| compound | space group | case | functional | remark | result |
|---|---|---|---|---|---|
| β-Si3N4(0001) with 6.0 NH2 and 6.0 NH per nm² | - | etch step (*N)2(*NH)SiF + HF(g) → (*N)2SiF2···*NH2 (HF adding across the Si-N back bond (to *NH), with a neighbouring group of the surface as the proton's relay), 1.50 nm² cell | transition-state theory on rev-vdW-DF2//r²SCAN+rVV10 | r2SCAN+rVV10 missed its lab check on barriers; a higher saddle may lie on the way; other bonds change too | log10(rate/s⁻¹) per free site, from the gas at 1 Torr and 250 °C -3.9; log10(rate/s⁻¹) per free site, from the gas at 1 Torr and 600 °C -1.7; lg(k/s⁻¹) at 25 °C, reactant already adsorbed -10.2; lg(k/s⁻¹) at 250 °C, reactant already adsorbed -0.7; lg(k/s⁻¹) at 600 °C, reactant already adsorbed 4.3 |
| uncharged aqueous species [Ni(HO2)(H2O2)(O2)(H2O)3] | - | octahedral, quartet, ligand bound by 2 O and 1 OH, protonated at O ×2 and coordinated O; ligand, in any protonation state: peroxide | ωB97M-V/SMD//B3LYP-D4 with no outer waters | a ligand is largely a radical, so the oxidation state is only formal | lowest Ni–O(L) Wiberg bond order 0.23; largest Ni–O(ligand) Wiberg bond index 0.24; Wiberg bond order from Ni to the ligand's OH 0.13; WBI_min(Ni–OH2) 0.14; largest Ni–water Wiberg bond order 0.16 |
| a single Mo adatom on Ti(0001) under 3% of biaxial tension | - | - | transition-state theory on r²SCAN+rVV10 with PBEsol's prefactor | not checked against measurements; the search for paths was incomplete; functionals disagree on its spin; only a scale, as the barrier is under 3 kT | Γ_hop per path in the easiest direction at 250 °C 1.8e+11 s⁻¹; Γ_hop per path in the easiest direction at 400 °C 3.1e+11 s⁻¹ |
| non-crystalline In–Ga–Zn oxide with [In]:[Ga]:[Zn] = 1:1:2 | - | O atom (bonded to 1 In and 3 Zn at 1.93 to 2.13 Å), sample 7, generated by quenching, no defect introduced | HSE06 on r²SCAN geometries | such values missed their lab check; a learned potential made the glass | ¹⁷O quadrupole coupling C_Q (eQV_zz/h) 2.19 MHz |
| IrO2 | P42/mnm | Rh migration by the vacancy mechanism, on Ir's site, paired with a vacancy of Ir | PBEsol on r²SCAN geometries | not checked against measurements; activation energies built on it missed their lab check | Em along [1-10] 4.51 eV; in-plane (001) migration barrier, upper bound 4.63 eV; upper bound on the migration barrier for three-dimensional diffusion 4.75 eV; peak energy of the highest impurity–vacancy exchange step, measured from the most strongly bound impurity–vacancy pair 4.10 eV |
| the reaction Co(iPr-dad)2* → Co(CH3CH(CH3)NCHCNCH(CH3)CH3)(iPr-dad)* + H* on Si-terminated CoSi2(111) precovered with 6.1 H per nm² | - | 1.49 nm² cell, iPr-dad: 1,4-diisopropyl-1,4-diazabutadiene | harmonic transition-state theory on r²SCAN+rVV10//rev-vdW-DF2 | the same calculation in rev-vdW-DF2 missed its lab check on clean surfaces' barriers; may be too fast, as any rise to the separated fragments isn't counted | log10 kf(200 °C) in s⁻¹ -1.9; log10 kf(300 °C) in s⁻¹ 0.7; log10 kf(400 °C) in s⁻¹ 2.4 |
| Ru(0001) with a terrace O coverage of 4.0 nm⁻² | - | etch step *RuO3 + *O → RuO4(g) (the Ru is an adatom, and takes O from the terrace), 1.01 nm² slab cell | RPBE//r²SCAN+rVV10 | not checked against measurements; other bonds change too | energy of reaction with the products at infinite separation 2.78 eV; reaction energy excluding product desorption 1.05 eV; product desorption energy 1.72 eV; product desorption energy, starting from its lowest-energy adsorption mode found 2.18 eV |
| a-InGaO (In:Ga = 1:5) | - | O atom (neighbours Ga at 1.93 Å (which has 6 O), In at 2.04 Å (6 O), In at 2.13 Å (5 O)), quenched sample no. 7, free of defects, convolved with a 1 eV broadening function, energies calibrated on the observed peak of ZnO | r²SCAN with a full core hole | such values missed their lab check; a learned potential made the glass | photon energy at which the O K-edge absorption cross section first reaches 0.25 Mb 531.21 eV; center of mass of the O K-edge XAS spectrum between 528 and 548 eV 538.66 eV; O K-edge XANES peak energy (peak 1 of 4) 532.6 eV; energy of the 2nd of 4 maxima in the oxygen K-edge X-ray absorption spectrum 535.5 eV; energy of the 3rd of 4 peaks in the O K-edge XAS spectrum 539.6 eV; energy position of peak 4 of 4 in the O K-edge X-ray absorption near-edge structure 545.6 eV |
| a-ZnSnO3 | - | reaction Zn-O + H2O → Zn-OH + H-O of one molecule with one Zn-O bond, at one representative 1.99 Å Zn–O bond, attacked Zn coordinated by 4 O, leaving O by 4 Zn at 90°, 109° and 113° to that bond | transition-state theory on r²SCAN+rVV10 | not checked against measurements; a learned potential made the glass; other bonds change too; may be several orders of magnitude too high; the search is unsure in glasses with a metal; includes the molecule's move from another atom, where it may react more easily; rough, as the saddle's unstable mode wasn't resolved; no tunnelling or back reaction | common logarithm of the rate constant in s⁻¹ at T = 25 °C, given a molecule neighboring the bond -20.2 |
| alpha-quartz silica | P3221 | Al–C complex (AlSi–CSi), total magnetic moment 1 μB for q = 0 and 0 μB for q = -1 | r²SCAN + one-dimensional multiphonon theory with HSE06 coupling | one vibration describes it poorly; from an extrapolated curve; other routes probably dominate; near or past the s-wave limit, so it only shows fast capture; such values missed their lab check badly, and real capture can be far faster | direct MPE hole capture cross section at 300 K (initial charge -1) 2.4e-14 cm² |
| Co at the coincidence interface of Mo(110) with two sheets of graphene | - | one solute atom per 1.12 nm², matched at 16:22 surface cells, rotated by 6.2°, graphene strained by -0.1% and -2.6% | r²SCAN+rVV10 | not checked against measurements; an idealized interface, with no sites tried inside the graphene | solute free-surface segregation energy, Mo fracture surface vs bulk Mo substitutional site (negative if favourable) -0.51 eV |
| H3O⁺-mediated Si–O bond hydrolysis in Si(OH)2F–OSi(OH)3 (SiO2 cluster model) in aqueous solution | - | extra explicit waters: 4, etchant: 1 M, mechanism: associative | r²SCAN-D4/SMD//B3LYP-D4 | this method missed its lab check; probably too high, as the hydronium must stay beside the bond | Gibbs free energy of association of the separated reactants into the reactant complex at 25 °C 7.3 kJ/mol; relative Gibbs energy of TS1 (Si-O formation, 25 °C, separated reactants taken as zero) 42.3 kJ/mol; ΔG(IM2) relative to isolated reactants (adduct, T = 25 °C) 48.3 kJ/mol; Gibbs free energy of TS3 (H transfer) relative to the separated reactants at 25 °C 56.3 kJ/mol; ΔG(INT3, adduct) vs. separated reactants at 25 °C 58.8 kJ/mol; Gibbs free energy of the fourth transition state (Si-O bond cleavage) relative to the separated reactants at 25 °C 60.2 kJ/mol |
| Nd-doped antipolar orthorhombic Pbca HfO2 with 6.25% Nd on the cation sites and 1.56% charge-compensating O vacancies on the O sites | - | on a (111) polar-phase template at 0% epitaxial strain, in its own energetically favored orientation, one Hf30Nd2O63 quasirandom configuration | LDA | not checked against measurements | relative energy (polar Pca2_1 film = 0) -12.1 meV per formula unit |
| 4H-silicon carbide | - | Ti–C complex (Ti_Si–C_i), polytype 4H, quasicubic (k) Si lattice site, defect charge +1, total spin 1/2, point group ≈ Cs | r²SCAN on HSE06 geometries | this charge is never the stable one | total spin population on the C atoms 0.60 electrons; total spin population on the Si atoms 0.13 electrons; total spin population on the Ti atoms 0.28 electrons |
| monoclinic hafnium oxide | P21/c | S–Sn complex (SO–SnHf), charge -1, spin 1/2, on the O site with 3 Hf at a mean 2.08 Å, about C1 symmetry, nucleus: S with 1 Sn at 2.38 Å, 3 Hf at 2.39 to 3.06 Å and 1 O at 2.69 Å, part of the defect, 2.38 Å from the atom with the most spin | PBEsol on HSE06 geometries | this charge is never the stable one | CQ(³³S) -9.01 MHz; Voronoi spin population of the atom 0.147 electrons |
| α-Al2O3 | R-3c | C on Al's site next to Y on Al's site, in its lowest form at each charge | HSE06 | the supercell may bias an open shell's anisotropy; a charge isn't stable at this strain; not checked against measurements | defect level E(+1/0) − Ev, (001) biaxial strain of +2% 4.702 eV |